r2SCAN ΔSCF on r2SCAN+rVV10 geometries run on TiN(111) with a mixed O/OH termination (O:OH = 2:1) filling all sites of the next N layer, surface Ti atom (bonded to 3 O, and to N of the adsorbate; 0.6 Å above the adsorbate-free surface's top heavy atom) beside adsorbed atomic N, adsorption density 1.08 nm⁻² (remark: its lab check passed, but had no case like this; an idealized termination; a bond of the surface opens) finished: Ti 2p3/2 CLS relative to the substrate component = 1.12 eV, initial-state Ti 2p3/2 chemical shift referenced to the substrate signal = 0.55 eV, relaxation contribution to the Ti 2p3/2 chemical shift with respect to the substrate peak = 0.57 eV
PBEsol ΔSCF on r2SCAN+rVV10 geometries run on bare C54-TiSi2(001), surface Ti atom (bonded to 8 Si, and to Cl and Mo of the adsorbate; 0.1 Å above the adsorbate-free surface's top heavy atom) beside reacted MoO2Cl2 (split into ClMoO2 (on Si and Ti) and Cl (on Ti)), coverage 0.64 per nm² (remark: its lab check passed, but had no case like this; the thin slab distorts; the surface is metastable, as it has a lower form; other products may be lower) finished: Ti 2p3/2 CLS relative to the substrate component = 0.58 eV
HSE06 ΔSCF on r2SCAN+rVV10 geometries run on hydroxylated (001) face of anatase-phase TiO₂ bearing 4.7 terminal OH groups per square nanometer, Ti atom (in C4H12N2Ti; bonded to 2 N, and to 3 O of the surface) of the adsorbed product of the step O-H* + O-Ti(NMe2)3* → (O)2Ti(NMe2)2* + HNMe2 (earlier: Ti(NMe2)4 binds at O-H and loses NMe2 as HNMe2), adsorption density 0.78 nm⁻² (remark: its lab check passed, but had no case like this; the real surface's full reconstruction is left out; the product may have lower forms; less sure for a transition metal in a compound) finished: Ti 2p3/2 CLS relative to the substrate component = -1.41 eV
HSE06 ΔSCF on r2SCAN+rVV10 geometries run on (0001)-oriented α-Al₂O₃ with its surface hydroxylated to 15.3 bridging OH per nm², Ti atom (in C9H21O3Ti; bonded to 3 O, and to 3 O of the surface) of the adsorbed product of the step O-H* + Ti(OiPr)4 → O-Ti(OiPr)3* + iPrOH, adsorption density 0.73 nm⁻² (remark: not checked against measurements; the product may have lower forms; less sure for a transition metal in a compound) finished: core-level Ti 2p3/2 binding-energy shift (relative to Ti bonded to 4 O in gaseous Ti(OiPr)4) = -0.90 eV
r2SCAN ΔSCF on r2SCAN+rVV10 geometries run on amorphous SiO₂ with a surface OH density of 4.1 nm⁻², Ti atom (bonded to 4 I, and to 2 O of the surface) of intact adsorbed TiI4, adsorption density 0.69 nm⁻² (remark: not checked against measurements; one small patch, and a learned potential made the glass; the surface is metastable, as it has a lower form; less sure for a transition metal in a compound) finished: core-level Ti 2p3/2 binding-energy shift (relative to Ti bonded to 4 I in gaseous titanium tetraiodide) = -0.68 eV, initial-state part of the Ti 2p3/2 shift (relative to Ti bonded to 4 I in gaseous titanium tetraiodide) = 0.08 eV, final-state (screening) part of the Ti 2p3/2 shift (relative to Ti bonded to 4 I in gaseous titanium tetraiodide) = -0.76 eV
r2SCAN ΔSCF on r2SCAN+rVV10 geometries run on amorphous Ta₂O₅ with a surface OH density of 4.7 nm⁻², Ti atom (in C6H18N3Ti; bonded to 3 N, and to 3 O of the surface) of the adsorbed product of the step O-H* + Ti(NMe2)4 → O-Ti(NMe2)3* + HNMe2, adsorption density 0.79 nm⁻² (remark: not checked against measurements; one small patch, and a learned potential made the glass; the surface is metastable, as it has a lower form; the product may have lower forms; less sure for a transition metal in a compound) finished: core-level Ti 2p3/2 binding-energy shift (relative to Ti bonded to 4 N in gaseous Ti(NMe2)4) = 0.50 eV, initial-state part of the Ti 2p3/2 shift (relative to Ti bonded to 4 N in gaseous Ti(NMe2)4) = 1.56 eV, final-state (screening) part of the Ti 2p3/2 shift (relative to Ti bonded to 4 N in gaseous Ti(NMe2)4) = -1.06 eV
RPBE ΔSCF on r2SCAN+rVV10 geometries run on clean Ir(111) surface, Ti atom (in I2Ti; bonded to 2 I, and to 4 Ir of the surface) of reacted TiI4 (split into I2Ti (on Ir) and 2 × I (on Ir)), adsorption density 0.98 nm⁻² (remark: not checked against measurements; other products may be lower; less sure for a transition metal in a compound) finished: core-level Ti 2p3/2 binding-energy shift (relative to Ti bonded to 4 I in gaseous titanium tetraiodide, after adding the adsorbate-free surface's work function) = -3.07 eV
PBEsol ΔSCF on r2SCAN+rVV10 geometries run on clean m-HfO₂(1̄11), Ti atom (bonded to 4 Cl, and to O of the surface) of intact adsorbed TiCl4, adsorption density 0.76 nm⁻² (remark: not checked against measurements; less sure, as electrons probably drifted into a level that the hole pulls down; less sure for a transition metal in a compound) finished: shift in Ti 2p3/2 core ionisation energy relative to titanium attached to 4 Cl in TiCl₄ gas = -1.57 eV
PBEsol ΔSCF on r2SCAN+rVV10 geometries run on β-Si₃N₄(0001) (6.0 NH₂/nm², 6.0 NH/nm²), Ti atom (bonded to 4 Br, and to N of the surface) of intact adsorbed TiBr4, adsorption density 0.67 nm⁻² (remark: not checked against measurements; less sure, as electrons probably drifted into a level that the hole pulls down; less sure for a transition metal in a compound) finished: shift in Ti 2p3/2 core ionisation energy relative to titanium attached to 4 Br in TiBr₄ gas = -2.95 eV
r2SCAN ΔSCF on r2SCAN+rVV10 geometries run on hydroxylated MgO(111), with 13.1 bridging OH per nm², Ti atom (bonded to 4 Cl, and to O of the surface) of intact adsorbed TiCl4, coverage 1.09 per nm² (remark: not checked against measurements; a bond of the surface opens; less sure, as electrons probably drifted into a level that the hole pulls down; less sure for a transition metal in a compound) finished: shift in Ti 2p3/2 core ionisation energy relative to titanium attached to 4 Cl in TiCl₄ gas = -4.54 eV, Ti 2p3/2 core-level shift minus its initial-state part, relative to Ti bonded to 4 Cl in gas-phase TiCl₄ = -1.07 eV
r2SCAN ΔSCF on r2SCAN+rVV10 geometries run on clean Al(111) surface, Ti atom (bonded to 4 Cl, and to 4 Al of the surface) of intact adsorbed TiCl4, adsorption density 0.91 nm⁻² (remark: not checked against measurements; less sure for a transition metal in a compound) finished: ΔBE(Ti 2p3/2) vs. Ti bonded to 4 Cl in gas-phase TiCl₄, after adding the work function Φ of the adsorbate-free surface = -6.07 eV, initial-state component of the Ti 2p3/2 XPS chemical shift with respect to Ti coordinated by 4 Cl in gaseous TiCl₄, after addition of the adsorbate-free substrate's work function = -2.29 eV, Ti 2p3/2 binding-energy shift due to final-state effects, relative to titanium bonded to 4 chlorine atoms in gaseous TiCl₄, after adding the work function of the surface without adsorbates = -3.78 eV
r2SCAN ΔSCF on r2SCAN+rVV10 geometries run on gaseous dichlorobis(cyclopentadienyl)titanium (TiCp2Cl2), Ti atom (bonded to 2 Cl and 10 C), isolated molecule (remark: less sure for a transition metal in a compound) finished: shift in Ti 2p3/2 core ionisation energy relative to titanium attached to 4 Cl in TiCl₄ gas = -2.55 eV, Ti 2p3/2 BE shift, initial-state part (reference: Ti bonded to 4 Cl in gas-phase TiCl₄) = -1.68 eV, Ti 2p3/2 core-level shift minus its initial-state part, relative to Ti bonded to 4 Cl in gas-phase TiCl₄ = -0.87 eV